First-principles data

binary-encounter-Bethe (BEB) theory on G0W0 levels//ωB97X-D3(BJ) predicts that gaseous Ni(CO)3(NCMe) (name: (acetonitrile)tricarbonylnickel) (remark: not checked against measurements) has a total electron impact ionisation cross-section at 50 eV of 17.7 Å², a total electron impact ionisation cross-section at 70 eV of 19.7 Å², a total electron impact ionisation cross-section at 100 eV of 20.3 Å², a total electron impact ionisation cross-section at 200 eV of 17.7 Å², a total electron impact ionisation cross-section at 500 eV of 11.5 Å² and a total electron impact ionisation cross-section at 1000 eV of 7.26 Å².
PBE0-D3(BJ)//ωB97X-D3(BJ) gives the gas-phase dissociative electron attachment e⁻ + Cu(nacnac)(PF3) → Cu(PF3)⁻ + nacnac (nacnac: N,N'-dimethyl-2,4-pentanediiminato) (remark: not checked against measurements) a thermodynamic threshold energy at 0 K of 3.03 eV.
r2SCAN+rVV10 gives a surface Al atom (bonded to 9 Al, and to Si of the adsorbate; 0.2 Å above the adsorbate-free surface's top heavy atom) beside the adsorbed product of the step SiH3(NiPr2) → SiH3* + NiPr2* on bare Al(111) (coverage 0.91 per nm²) (remark: the product may have lower forms) a shortest Al–Al bond length of 2.84 Å, a maximum Al–Al bond length of 2.98 Å and a d(Al–Si_ads) of 2.49 Å.
PBEsol gives substoichiometric antipolar Pbca ZrO2 missing 3.12% of its oxygen atoms, with the vacancies uncompensated (lattice-matched to the (001) plane of the polar phase at 0% biaxial strain, in its own lowest-energy orientation, Zr32O62 supercell) (remark: not checked against measurements) a computed energy band gap (counting any defect levels) of 0.98 eV.
HSE06 ΔSCF on r2SCAN+rVV10 geometries predicts that a C atom (in C5H12CuNO; bonded to 3 H and N; 2.8 Å above the adsorbate-free surface's top heavy atom) of the adsorbed product of the step O-H* + Cu(dmap)2 → O-Cu(dmap)* + Hdmap (dmap = 1-dimethylamino-2-propoxo) on SiO2(101) (α-cristobalite, single SiOH: 4.9 nm⁻²) (surface coverage 0.61 nm⁻²) (remark: not checked against measurements; the product may have lower forms) has a XPS chemical shift of C 1s vs. C bonded to 4 H in CH4(g) of 1.45 eV.
r²SCAN predicts that an O vacancy with added N near the interface of amorphous Al2O3 on amorphous InGaZnO4 (1.2 Å into the amorphous Al2O3 from interface 1) (remark: one site in one model; shallow levels aren't counted; the passivant doesn't stay bonded at the defect; includes a wider rearrangement of the stack; a more oxidized form may be more stable) has a stable charge state at the VBM of amorphous InGaZnO4 of 5 e.
RPBE gives a Ge dangling bond with two Ge and one Si back-bond near the SiO2/Si0.25Ge0.75(001) interface, the Si0.25Ge0.75 relaxed (0.5 Å into the Si0.25Ge0.75 from interface 2, total charge 0, reaction: Ge-H + H2O → Ge-OH + H2) (remark: one path at one site in one model; not checked against measurements) a ΔE_IS relative to a lone neutral passivated DB and H2O gas of 0.31 eV and a transition state (TS) energy with the non-interacting neutral passivated defect and H2O gas molecule as the reference of 2.30 eV.
transition-state theory on RPBE with r2SCAN+rVV10's prefactor predicts that a Ni adatom on Ir(100) (remark: the same calculation in r2SCAN+rVV10 missed its lab check on barriers; functionals disagree on its spin) has a surface-diffusion hop rate per path, lowest-barrier direction, 25 °C of 0.24 s⁻¹, a surface-diffusion hop rate per path, lowest-barrier direction, 100 °C of 110 s⁻¹, a surface-diffusion hop rate per path, lowest-barrier direction, 250 °C of 110000 s⁻¹ and a surface-diffusion hop rate per path, lowest-barrier direction, 400 °C of 5.4e+06 s⁻¹.
r2SCAN+rVV10//rev-vdW-DF2 predicts that the reaction Al(N(CH3)2)2Cl* → Al(N(CH3)2)Cl* + N(CH3)2* on Al-terminated D023-ZrAl3(110) (remark: the same calculation in rev-vdW-DF2 missed its lab check) has a reaction barrier measured from the adsorbed reactant of 0.73 eV and an apparent activation barrier, referenced to the gas-phase reactant of -2.46 eV.
RPBE//rev-vdW-DF2 gives the reaction Ru(cymene)(chd)* → Ru(chd)* + cymene* on Ru(10-11) (chd: 1,3-cyclohexadiene, cymene: p-cymene) (remark: this method puts whole depositions too far uphill; an adsorbate's ring lies on the surface, and has nearly left its metal) a ΔE of reaction with adsorbates at infinite separation of -2.82 eV.
harmonic transition-state theory on r2SCAN+rVV10//rev-vdW-DF2 gives the reaction of adsorbed Al(CH3)3 with adsorbed WOF4 to form adsorbed Al(CH3)3F and WOF3 on W(110) (remark: the same calculation in rev-vdW-DF2 missed its lab check on barriers; a pose with a barely broken bond is lower; further bonds break past the saddle) a log₁₀(k_−1/s⁻¹), reverse step, per site with θ = 1 for each reacting adsorbate, T = 300 °C of 4.7.
HSE06 on r2SCAN+rVV10 geometries predicts that 2L MoSSe (SMoSe–SeMoS, AbA BcB stacking) (out-of-plane pressure of 8 GPa, stacking labeled bottom to top, anions in uppercase) (remark: not checked against measurements) has a computed energy band gap of 1.34 eV.
HSE06 predicts that an O atom (bonded to 1 H at 0.97 Å and 2 Si at 1.74 to 1.87 Å; bonded to the added H; 1.0 Å into the amorphous SiO2 from the interface) at interstitial H (charge +1; 1.2 Å into the amorphous SiO2 from the interface) in a stack of SiO2 on Si0.75Ge0.25(110) strained to Si (remark: one small model of the interface) has an IAO atomic charge of oxygen in the electronic ground state of -0.73 e.
DD-PBE0 on HSE06 geometries predicts that a defect pair of C replacing O and Y replacing Zr in HfZrO4 (space group Pc, monoclinic) (polar orthorhombic phase, Hf and Zr in alternate (001) planes, charge 0, spin 1/2, on the O site with 2 Hf and 1 Zr at a mean 2.11 Å, about C1 symmetry, nucleus: Y with 7 O at 2.16 to 2.99 Å and 1 C at 2.52 Å, part of the defect, 2.52 Å from the atom with the most spin) (remark: this charge is never the stable one; the isotropic part lacks core polarization) has an isotropic hyperfine constant a of yttrium-89 of -38.7 MHz and an anisotropic ⁸⁹Y hyperfine parameter b (A∥ = a + 2b) of -4.50 MHz.
HSE06-D3(BJ)//r2SCAN+rVV10 gives the reaction F* + H* → HF(g) (recombinative desorption) at two top atoms that face each other across a trough (Ge-F and Ge-H) on otherwise H-covered Si(110) (1.25 nm² cell) (remark: not checked against measurements) an energy of reaction to the separated products of 1.99 eV, an energy of reaction to the adsorbed products (desorption not included) of 1.81 eV and an energy cost of desorbing the gaseous product from the surface of 0.18 eV.
r²SCAN gives Mn replacing C in MoC (space group P-6m2, hexagonal) (remark: not checked against measurements) a heat of solution of manganese (references: bulk Mn, diamond-phase carbon) of 4.82 eV.
r²SCAN predicts that (V_O + H) near the interface of β-Ga2O3(-201) with overlying amorphous Al2O3 (3.3 Å inside β-phase Ga2O3 from interface #1) (remark: one site in one model; this method missed its lab check) has a r(Ga-H) at charge +1 of 1.618 Å, a harmonic Ga-H stretch wavenumber, charge state +1 of 1649 cm^-1, an anharmonic Ga-H stretch wavenumber, charge state +1 of 1593 cm^-1, a harmonic Ga–²H stretching frequency, charge state +1 of 1174 cm^-1 and an anharmonic Ga–D stretching-mode wavenumber (q = +1) of 1146 cm^-1.
r2SCAN on HSE06 geometries gives C on O's site next to C on O's site in monoclinic ZrO2 (space group P21/c) (charge +1, spin 1/2, on the O site with 3 Zr at a mean 2.09 Å and the O site with 3 Zr at a mean 2.09 Å, about C1 symmetry, nucleus: Zr with 6 O at 2.06 to 2.22 Å and 1 C at 2.38 Å, 2.38 Å from the atom with the most spin) (remark: hardly checked against measurements for such a metal; the orbital term is left out, and may be large; the isotropic part lacks core polarization; in a test radical the isotropic part was over 25% off the all-electron value) a Zr-91 spin-dipolar hyperfine constant A_dip (A∥ = A_iso + 2A_dip) of -2.59 MHz.
LDA gives tetragonal (P42/nmc) Hf0.5Zr0.5O2 with La on 6.25% of the cation sites, Gd on 6.25% of the cation sites and compensating vacancies on 3.12% of the O sites (stress-free, one quasi-random Hf14Zr14La2Gd2O62 cell) (remark: the same calculation in r2SCAN+rVV10 missed its lab check) an energy referenced to the polar Pca21 structure of -34.1 meV per formula unit.
rev-vdW-DF2 gives the reaction Co(iPr-dad)2* → Co(CH3CH(CH3)NCHCNCH(CH3)CH3)(iPr-dad)* + H* on Si-terminated CoSi2(111) precovered with 16.1 Si per nm² (1.49 nm² cell, iPr-dad: 1,4-diisopropyl-1,4-diazabutadiene) (remark: the barrier may be too high, as the path starts above the reactants' lowest state) a transition-state C–H bond length for the bond being broken of 1.49 Å, a magnitude of the TS imaginary frequency with the slab atoms held fixed of 978 cm^-1, a net Bader charge on the adsorbate in the activated complex of -1.07 e and a zero-point vibrational energy correction to the forward reaction barrier of -0.19 eV.
r2SCAN on HSE06 geometries predicts that a defect pair of Hf replacing Al and a N interstitial in AlN (+1 charge state, S = 1/2, symmetry close to C1) has an integrated spin density summed over all Al sites of 0.07 electrons, an integrated spin density summed over all Hf sites of -0.01 electrons and an integrated spin density summed over all N sites of 0.95 electrons.
transition-state theory on PBEsol predicts that a Fe adatom on Hf(0001) (remark: the same calculation in r2SCAN+rVV10 missed its lab check on barriers; the adatom is metastable, as it's lower once it enters or rearranges the surface; a lower route may have been missed; functionals disagree on its spin) has a surface-diffusion hop rate per path, lowest-barrier direction, 25 °C of 1e+07 s⁻¹, a surface-diffusion hop rate per path, lowest-barrier direction, 100 °C of 1.5e+08 s⁻¹, a surface-diffusion hop rate per path, lowest-barrier direction, 250 °C of 3.3e+09 s⁻¹ and a surface-diffusion hop rate per path, lowest-barrier direction, 400 °C of 1.8e+10 s⁻¹.
DD-r2SCAN gives vanadium replacing Mg in MgO (ground-state configuration in each charge state) (remark: not checked against measurements) an E(+/0) - E_VBM of 4.62 eV, a pressure coefficient of the (+1/0) transition level relative to the valence band maximum of 10 meV/GPa and a rate of change with pressure of E_C − E_T for the (+1/0) level of 55 meV/GPa.
ωB97M-V/C-PCM//B3LYP-D4 predicts that the aqueous cleavage of the Hf-N bond of HfF3-NH2 (a cluster model of the oxidised surface of a nitride of Hf) by water (3 further explicit waters, in pure water, hydrolysis) (remark: this method missed its lab check; the metal has fewer neighbors than in many solids, so may react far more easily than its film; the metal may hold too few waters; ωB97M-V's barriers on metals are below measured ones) has a maximum Gibbs energy rise from the reactants or any minimum to a later transition state at 25 °C of 43.0 kJ/mol and a lg(k/s⁻¹) per bond from Eyring theory in pure H2O at 25 °C of 5.3.
r²SCAN predicts that Au on Re's site at the I2 stacking fault on (0001) in Re (space group P6_3/mmc, hexagonal) (remark: this method missed its lab check) has a Δγ per 1% of sites (dilute random solution estimate) of 18.0 mJ/m².
PBE0-D3(BJ)//ωB97X-D3(BJ) predicts that the gas-phase formation of SiHCl2SCH3 and H2 from SiH2Cl2 and CH3SH by protonolysis (remark: the same calculation in ωB97M-V missed its lab check on activation energies) has an activation enthalpy at 298 K relative to the separated reactants on the singlet surface of 149.9 kJ/mol.
HSE06 on r2SCAN+rVV10 geometries predicts that monoclinic (P21/c) HfO2 with La on 6.25% of the cation sites and compensating vacancies on 1.56% of the O sites (clamped to the polar phase's (111) plane at +2% biaxial strain, in its own lowest orientation, one quasi-random Hf30La2O63 cell) (remark: not checked against measurements) has a total energy difference with respect to the Pca2_1 ferroelectric film of 7.0 meV per formula unit.
PBEsol with a finer k-mesh on r2SCAN+rVV10 geometries gives a shorted capacitor of polar (Pca21) Hf0.5Zr0.5O2 (001) between Ti-ended TiN(111) electrodes (8 cation planes thick, ordered alloy, rock-salt TiN strained to fit the film, single domain, polarization counted from cubic fluorite, with Ge in place of all the outermost cations at its top interface, polarized away from the top interface) (remark: the same calculation in HSE06 missed its lab check; an interface reacted; the film became distorted at an interface) an E_C − E_F at the interface that the polarisation points away from of 2.10 eV, an n-type SBH (polarization into the interface) of 0.37 eV, a Φ_p (P pointing away from the interface) of 1.97 eV and a φ_Bp at the interface where P points from the film into the electrode of 3.70 eV.
r²SCAN gives a Zn atom (bonded to 3 O and 1 H; to 3 O without the defect; 1.69 Å from the defect) at an O vacancy with one H 2.2 Å away (charge -1; as H on metal; the missing O was bonded to 2 Ga and 1 Zn; the metals nearest to the vacant site are Ga at 1.2 Å, Zn at 1.9 Å, Ga at 2.4 Å, Ga at 2.7 Å and Zn at 3.1 Å) in amorphous Ga-Zn oxide (Ga:Zn = 2:1) (remark: such values missed their lab check; a learned potential made the glass; metals trap two of the electrons) a zinc-67 quadrupolar coupling C_Q of -22.4 MHz and a quadrupolar asymmetry parameter η_Q of 0.63.
harmonic transition-state theory on RPBE//rev-vdW-DF2 gives the reaction Al(CH3CH(CH2)CH3)2* + Ni(tmeda)Cl2* → Al(CH3CH(CH2)CH3)2Cl* + Ni(tmeda)Cl* on Al/Ni-terminated NiAl(110) (tmeda: tetramethylethylenediamine) (remark: the path may rise further; only an estimate, as no saddle converged; further bonds break past the saddle) a log10 of the forward reaction rate per site in s⁻¹ at unit coverages and 200 °C of 4.6, a log10 of the forward reaction rate per site in s⁻¹ at unit coverages and 300 °C of 5.9, a log10 of the forward reaction rate per site in s⁻¹ at unit coverages and 400 °C of 6.8 and a log₁₀(k_−1/s⁻¹), reverse step, per site with θ = 1 for each reacting adsorbate, T = 300 °C of 0.6.
r2SCAN ΔSCF gives an O atom (of a hydroxyl; neighbours Ga at 1.86 Å (which has 4 O), Ga at 1.91 Å (5 O); H at 0.991 Å; 0.99 Å from the defect) at interstitial H (charge -1; as a hydroxyl; nearest metals Ga at 2.5 Å, Ga at 2.5 Å, Ga at 2.7 Å, Ga at 3.2 Å and Ga at 3.2 Å) in amorphous form of Ga2O3 (remark: a learned potential made the glass; metals trap two of the electrons; without the cell's charged background, about 0.2 eV higher per unit of positive charge) an O 1s BE shift vs. mean O BE of the defect-free film of 0.43 eV.
rev-vdW-DF2//r2SCAN+rVV10 predicts that the removal of one surface atom as VCl4(g) on initially bare VN(100), after replacing 3.0 N per nm² by 3 Cl each (0.67 nm² cell) (remark: not checked against measurements; a rebuilt layer, which a real surface needn't reach; an upper bound; its electronic state is in doubt) has an energy cost of removal at the easiest site found, with any ligands abstracted from the surface of 2.16 eV.